Calculated properties

polar orthorhombic (Pca21) HfO2 with Al on 6.25% of the cation sites and compensating vacancies on 1.56% of the O sites, with the dopants filling adjacent cation planes in turn, normal to the polar phase's c axis, stress-free, Hf30Al2O63 cell, uniform polarization reversal with the polar and spacer layers swapping roles by r²SCAN (remark: the same calculation in r2SCAN+rVV10 missed its lab check; another path to the same state is lower; real films switch at far lower fields) -> intrinsic coercive field from the path's steepest slope (forward) 15.3 MV/cm, intrinsic coercive field from the path's steepest slope (backward) 14.7 MV/cm
polar orthorhombic (Pca21) ZrO2 with Gd on 12.5% of the cation sites, Ti on 6.25% of the cation sites and compensating vacancies on 3.12% of the O sites, stress-free, one quasi-random Zr26Gd4Ti2O62 cell, uniform polarization reversal with oxygen crossing the cation planes, through Pbcm by LDA (remark: the same calculation in r2SCAN+rVV10 missed its lab check; the polar phase is strongly distorted; real films switch at far lower fields) -> intrinsic coercive field from the path's steepest slope (forward) 16.3 MV/cm, intrinsic coercive field from the path's steepest slope (backward) 22.9 MV/cm
polar orthorhombic (Pca21) Hf0.5Zr0.5O2 with Ti on 6.25% of the cation sites, (111) film at 0% biaxial strain, one quasi-random Hf15Zr15Ti2O64 cell, uniform polarization reversal with the polar and spacer layers swapping roles by r2SCAN+rVV10 (remark: this method missed its lab check; another path to the same state is lower; real films switch at far lower fields) -> intrinsic coercive field from the path's steepest slope (forward) 11.5 MV/cm, intrinsic coercive field from the path's steepest slope (backward) 11.4 MV/cm
Sc-doped wurtzite AlN with Sc on 16.7% of cation sites, (0001) epitaxial film, biaxial strain of 0%, alloy modelled by one Al$_{40}$Sc$_{8}$N$_{48}$ SQS, spatially uniform P reversal passing through hexagonal BN-like layers by r2SCAN+rVV10 (remark: this method missed its lab check; real films switch at far lower fields) -> intrinsic coercive field from the path's steepest slope (forward) 30.7 MV/cm, intrinsic coercive field from the path's steepest slope (backward) 30.8 MV/cm
polar orthorhombic (Pca21) HfO2 with Ta on 6.25% of the cation sites and N on 3.12% of the anion sites, stress-free, one quasi-random Hf30Ta2O62N2 cell, uniform polarization reversal with oxygen crossing the cation planes, through Pbcm by LDA (remark: the same calculation in r2SCAN+rVV10 missed its lab check; real films switch at far lower fields) -> intrinsic coercive field from the path's steepest slope (forward) 19.3 MV/cm, intrinsic coercive field from the path's steepest slope (backward) 19.4 MV/cm
polar orthorhombic (Pca21) ZrO$_{2}$ with Gd on 6.25% of the cation sites and compensating vacancies on 1.56% of the O sites, (111) film with ε$_{xx}$ = ε$_{yy}$ = +2% in the film plane, one Zr$_{30}$Gd$_{2}$O$_{63}$ SQS supercell, all polar units switched together via the tetragonal phase by GGA-PBEsol (remark: the same calculation in r2SCAN+rVV10 missed its lab check; the tetragonal structure is distorted; real films switch at far lower fields) -> intrinsic coercive field from the path's steepest slope (forward) 7.9 MV/cm, intrinsic coercive field from the path's steepest slope (backward) 7.1 MV/cm
Y-doped ferroelectric orthorhombic ZrO$_{2}$ (Pca2_1, 12.5% of cation sites) with charge-compensating vacancies on 3.12% of the O sites and the dopants successively filling adjacent cation planes perpendicular to the a axis, stress-free Zr$_{28}$Y$_{4}$O$_{62}$ supercell, uniform polarization switching through the Pbcm phase, oxygen passing through the cation planes by r²SCAN (remark: the same calculation in r2SCAN+rVV10 missed its lab check; the polar phase is strongly distorted; includes an atom's hop to another site; real films switch at far lower fields) -> intrinsic coercive field from the path's steepest slope (forward) 18.4 MV/cm, intrinsic coercive field from the path's steepest slope (backward) 16.3 MV/cm
Pca2₁ Hf$_{0.5}$Zr$_{0.5}$O$_{2}$ with Gd on 6.25% and Ta on 6.25% of the cation sites, fully relaxed, one Hf$_{14}$Zr$_{14}$Gd$_{2}$Ta$_{2}$O$_{64}$ SQS, uniform shift-across (SA) switching path through Pbcm, O passing through the cation planes by r²SCAN (remark: the same calculation in r2SCAN+rVV10 missed its lab check; real films switch at far lower fields) -> intrinsic coercive field from the path's steepest slope (forward) 16.8 MV/cm, intrinsic coercive field from the path's steepest slope (backward) 16.5 MV/cm
polar orthorhombic (Pca21) Hf$_{0.5}$Zr$_{0.5}$O$_{2}$ with Ge on 6.25% of the cation sites, ε = -1% (biaxial), (111) film, Hf$_{15}$Zr$_{15}$Ge$_{2}$O$_{64}$ SQS supercell, uniform P reversal, spacer and polar layers trading places by r2SCAN+rVV10 (remark: this method missed its lab check; real films switch at far lower fields) -> intrinsic coercive field from the path's steepest slope (forward) 8.6 MV/cm, intrinsic coercive field from the path's steepest slope (backward) 9.1 MV/cm
Pca2_1 ZrO$_{2}$:(Y,Ga) with 6.25% Y and 6.25% Ga on the cation sublattice and 3.12% charge-compensating V_O on the O sublattice, fully relaxed, one Zr$_{28}$Y$_{2}$Ga$_{2}$O$_{62}$ SQS, uniform shift-across (SA) switching path through Pbcm, O passing through the cation planes by r²SCAN (remark: the same calculation in r2SCAN+rVV10 missed its lab check; real films switch at far lower fields) -> intrinsic coercive field from the path's steepest slope (forward) 14.8 MV/cm, intrinsic coercive field from the path's steepest slope (backward) 11.8 MV/cm
polar orthorhombic (Pca21) Hf$_{0.25}$Zr$_{0.75}$O$_{2}$ with Ge on 6.25% of the cation sites, zero stress, single Zr$_{23}$Hf$_{7}$Ge$_{2}$O$_{64}$ SQS, homogeneous polarization switching via the tetragonal phase by r²SCAN (remark: the same calculation in r2SCAN+rVV10 missed its lab check; real films switch at far lower fields) -> intrinsic coercive field from the path's steepest slope (forward) 7.3 MV/cm, intrinsic coercive field from the path's steepest slope (backward) 5.7 MV/cm
polar orthorhombic (Pca21) ZrO2 with Sc on 6.25% of the cation sites and Nb on 6.25% of the cation sites, stress-free, one quasi-random Zr28Sc2Nb2O64 cell, uniform polarization reversal with the polar and spacer layers swapping roles by r2SCAN+rVV10 (remark: this method missed its lab check; another path to the same state is lower; real films switch at far lower fields) -> intrinsic coercive field from the path's steepest slope (forward) 15.1 MV/cm, intrinsic coercive field from the path's steepest slope (backward) 14.4 MV/cm
polar orthorhombic (Pca21) Hf0.5Zr0.5O2 with Sc on 6.25% of the cation sites and compensating vacancies on 1.56% of the O sites, (111) film at +3% biaxial strain, one quasi-random Hf15Zr15Sc2O63 cell, uniform polarization reversal through the tetragonal structure by LDA (remark: the same calculation in r2SCAN+rVV10 missed its lab check; real films switch at far lower fields) -> intrinsic coercive field from the path's steepest slope (forward) 5.4 MV/cm, intrinsic coercive field from the path's steepest slope (backward) 5.4 MV/cm
Pca2_1 ZrO$_{2}$:(Gd,Sc) with 3.12% Gd and 3.12% Sc on the cation sublattice and 1.56% charge-compensating V_O on the O sublattice, mechanically free, single SQS configuration Zr$_{30}$GdScO$_{63}$, uniform polarization flip, spacer layers turn polar and polar layers turn into spacers by GGA-PBEsol (remark: the same calculation in r2SCAN+rVV10 missed its lab check; real films switch at far lower fields) -> intrinsic coercive field from the path's steepest slope (forward) 8.3 MV/cm, intrinsic coercive field from the path's steepest slope (backward) 5.8 MV/cm
polar orthorhombic (Pca21) HfO2 with Dy on 12.5% of the cation sites and compensating vacancies on 3.12% of the O sites, stress-free, one quasi-random Hf28Dy4O62 cell, uniform polarization reversal with oxygen crossing the cation planes, through Pbcm by LDA (remark: the same calculation in r2SCAN+rVV10 missed its lab check; real films switch at far lower fields) -> intrinsic coercive field from the path's steepest slope (forward) 23.5 MV/cm, intrinsic coercive field from the path's steepest slope (backward) 29.7 MV/cm
wurtzite AlN with Zn on 16.7% of the cation sites and Si on 16.7% of the cation sites, stress-free, one quasi-random Al32Zn8Si8N48 cell, uniform polarization reversal through the layered hexagonal structure by r²SCAN (remark: the same calculation in r2SCAN+rVV10 missed its lab check; real films switch at far lower fields) -> intrinsic coercive field from the path's steepest slope (forward) 42.0 MV/cm, intrinsic coercive field from the path's steepest slope (backward) 41.8 MV/cm
polar orthorhombic (Pca21) Hf0.5Zr0.5O2 with Ca on 3.12% of the cation sites and compensating vacancies on 1.56% of the O sites, (111) film at +1% biaxial strain, one quasi-random Zr16Hf15CaO63 cell, uniform polarization reversal with oxygen crossing the cation planes, through Pbcm by r2SCAN+rVV10 (remark: this method missed its lab check; real films switch at far lower fields) -> intrinsic coercive field from the path's steepest slope (forward) 18.3 MV/cm, intrinsic coercive field from the path's steepest slope (backward) 16.6 MV/cm
polar orthorhombic (Pca21) ZrO$_{2}$ with Ti on 6.25% of the cation sites, (001) thin film, in-plane biaxial strain +2%, one Zr$_{30}$Ti$_{2}$O$_{64}$ quasirandom supercell, homogeneous ferroelectric switching along the Pbcm path in which O²⁻ penetrates the cation planes by GGA-PBEsol (remark: the same calculation in r2SCAN+rVV10 missed its lab check; real films switch at far lower fields) -> intrinsic coercive field from the path's steepest slope (forward) 13.6 MV/cm, intrinsic coercive field from the path's steepest slope (backward) 13.6 MV/cm
polar orthorhombic (Pca21) ZrO2 with Ca on 3.12% of the cation sites and compensating vacancies on 1.56% of the O sites, (111) film at +1% biaxial strain, one quasi-random Zr31CaO63 cell, uniform polarization reversal with the polar and spacer layers swapping roles by GGA-PBEsol (remark: the same calculation in r2SCAN+rVV10 missed its lab check; real films switch at far lower fields) -> intrinsic coercive field from the path's steepest slope (forward) 7.3 MV/cm, intrinsic coercive field from the path's steepest slope (backward) 7.2 MV/cm
polar orthorhombic (Pca21) HfO$_{2}$ with Ce on 3.12% of the cation sites, fully relaxed, one Hf$_{31}$CeO$_{64}$ SQS, uniform shift-across (SA) switching path through Pbcm, O passing through the cation planes by r²SCAN (remark: the same calculation in r2SCAN+rVV10 missed its lab check; real films switch at far lower fields) -> intrinsic coercive field from the path's steepest slope (forward) 17.9 MV/cm, intrinsic coercive field from the path's steepest slope (backward) 17.9 MV/cm
polar orthorhombic (Pca21) HfO2, (101) film at -1% biaxial strain, uniform polarization reversal with oxygen crossing the cation planes, through Pbcm by r²SCAN (remark: the same calculation in r2SCAN+rVV10 missed its lab check; real films switch at far lower fields) -> intrinsic coercive field from the path's steepest slope (forward) 17.8 MV/cm, intrinsic coercive field from the path's steepest slope (backward) 17.8 MV/cm
Y-doped wurtzite Al$_{0.67}$Sc$_{0.33}$N with Y on 12.5% of cation sites, no applied stress, one quasirandom Al$_{26}$Sc$_{16}$Y$_{6}$N$_{48}$ supercell, single-domain homogeneous reversal by way of the h-BN-type structure by GGA-PBEsol (remark: the same calculation in r2SCAN+rVV10 missed its lab check; real films switch at far lower fields) -> intrinsic coercive field from the path's steepest slope (forward) 8.7 MV/cm, intrinsic coercive field from the path's steepest slope (backward) 8.3 MV/cm
polar orthorhombic (Pca21) ZrO$_{2}$ with Y on 6.25% of the cation sites and compensating vacancies on 1.56% of the O sites, (001) thin film, in-plane biaxial strain +3%, one Zr$_{30}$Y$_{2}$O$_{63}$ quasirandom supercell, homogeneous ferroelectric switching along the Pbcm path in which O²⁻ penetrates the cation planes by GGA-PBEsol (remark: the same calculation in r2SCAN+rVV10 missed its lab check; real films switch at far lower fields) -> intrinsic coercive field from the path's steepest slope (forward) 14.8 MV/cm, intrinsic coercive field from the path's steepest slope (backward) 14.0 MV/cm
FE-phase HfO$_{2}$ (Pca21) with [La] = 6.25% of cation sites, compensating [V_O] = 1.56% of O sites and the dopants filling consecutive cation c-planes one by one, stress-free Hf$_{30}$La$_{2}$O$_{63}$ supercell, uniform polarization switching through the Pbcm phase, oxygen passing through the cation planes by r²SCAN (remark: the same calculation in r2SCAN+rVV10 missed its lab check; real films switch at far lower fields) -> intrinsic coercive field from the path's steepest slope (forward) 16.9 MV/cm, intrinsic coercive field from the path's steepest slope (backward) 16.9 MV/cm
wurtzite GaN co-doped with Ca (8.33% of cation sites) and Ge (8.33% of cation sites), no applied stress, one quasirandom Ga$_{40}$Ca$_{4}$Ge$_{4}$N$_{48}$ supercell, single-domain homogeneous reversal by way of the h-BN-type structure by LDA (remark: the same calculation in r2SCAN+rVV10 missed its lab check; real films switch at far lower fields) -> intrinsic coercive field from the path's steepest slope (forward) 40.2 MV/cm, intrinsic coercive field from the path's steepest slope (backward) 39.8 MV/cm
Cd-doped wurtzite ZnO with Cd on 8.33% of cation sites, no applied stress, one quasirandom Zn$_{44}$Cd$_{4}$O$_{48}$ supercell, single-domain homogeneous reversal by way of the h-BN-type structure by r²SCAN (remark: the same calculation in r2SCAN+rVV10 missed its lab check; real films switch at far lower fields) -> intrinsic coercive field from the path's steepest slope (forward) 18.4 MV/cm, intrinsic coercive field from the path's steepest slope (backward) 18.5 MV/cm
In-doped wurtzite Al$_{0.83}$Sc$_{0.17}$N with In on 2.08% of cation sites, no applied stress, one quasirandom Al$_{39}$Sc$_{8}$InN$_{48}$ supercell, single-domain homogeneous reversal by way of the h-BN-type structure by r2SCAN+rVV10 (remark: this method missed its lab check; real films switch at far lower fields) -> intrinsic coercive field from the path's steepest slope (forward) 22.0 MV/cm, intrinsic coercive field from the path's steepest slope (backward) 22.1 MV/cm
polar orthorhombic (Pca21) Hf$_{0.5}$Zr$_{0.5}$O$_{2}$ with Gd on 6.25% of the cation sites and compensating vacancies on 1.56% of the O sites, (111) thin film, in-plane biaxial strain -1%, one Hf$_{15}$Zr$_{15}$Gd$_{2}$O$_{63}$ quasirandom supercell, homogeneous ferroelectric switching along the Pbcm path in which O²⁻ penetrates the cation planes by LDA (remark: the same calculation in r2SCAN+rVV10 missed its lab check; real films switch at far lower fields) -> intrinsic coercive field from the path's steepest slope (forward) 17.3 MV/cm, intrinsic coercive field from the path's steepest slope (backward) 16.3 MV/cm
polar orthorhombic (Pca21) HfO$_{2}$ with 6.25% Ce on the cation sites, the dopants filling adjacent cation planes in turn, normal to the b axis, polarization flipped uniformly in a stress-free Hf$_{30}$Ce$_{2}$O$_{64}$ cell, polar layers and nonpolar spacers trading roles by LDA (remark: the same calculation in r2SCAN+rVV10 missed its lab check; another path to the same state is lower; real films switch at far lower fields) -> intrinsic coercive field from the path's steepest slope (forward) 22.0 MV/cm, intrinsic coercive field from the path's steepest slope (backward) 22.0 MV/cm
polar orthorhombic (Pca21) HfO$_{2}$ with Mn on 6.25% of the cation sites and compensating vacancies on 3.12% of the O sites, zero stress, single Hf$_{30}$Mn$_{2}$O$_{62}$ SQS, homogeneous polarization switching via the tetragonal phase by LDA (remark: the same calculation in r2SCAN+rVV10 missed its lab check; real films switch at far lower fields) -> intrinsic coercive field from the path's steepest slope (forward) 13.3 MV/cm, intrinsic coercive field from the path's steepest slope (backward) 9.6 MV/cm
polar orthorhombic (Pca21) HfO2 with Al on 3.12% of the cation sites and F on 1.56% of the anion sites, stress-free, one quasi-random Hf31AlO63F cell, uniform polarization reversal with the polar and spacer layers swapping roles by r2SCAN+rVV10 (remark: this method missed its lab check; real films switch at far lower fields) -> intrinsic coercive field from the path's steepest slope (forward) 15.1 MV/cm, intrinsic coercive field from the path's steepest slope (backward) 13.1 MV/cm
wurtzite-type Al$_{0.75}$Sc$_{0.25}$N substituted with zinc on 12.5% of the cation sites and compensating nitrogen vacancies on 4.17% of the nitrogen sites, no applied stress, one quasirandom Al$_{30}$Sc$_{12}$Zn$_{6}$N$_{46}$ supercell, single-domain homogeneous reversal by way of the h-BN-type structure by r²SCAN (remark: the same calculation in r2SCAN+rVV10 missed its lab check; real films switch at far lower fields) -> intrinsic coercive field from the path's steepest slope (forward) 13.8 MV/cm, intrinsic coercive field from the path's steepest slope (backward) 13.2 MV/cm